The initial uptake of tetrakis(dimethylamido)hafnium with no inhibitor on bare W(110) as against amorphous TiO2 with 4.1 × 10¹⁴ OH/cm² (precursor at 10 Pa) was studied in transition-state theory on r2SCAN+rVV10 (no better than guessing on published processes) (remark: this method missed its lab check on sticking probabilities; first steps on ideal surfaces, not a film's selectivity; one patch of a glass that a learned potential made; this approach missed its lab check on selectivity; uptake on W(110) may be too high), where its base-10 logarithm of the uptake rate on W(110) relative to TiO2 at 150 °C equals 0.0, its base-10 logarithm of the uptake rate on W(110) relative to TiO2 at 250 °C equals 0.0 and its base-10 logarithm of the uptake rate on W(110) relative to TiO2 at 350 °C equals 0.0.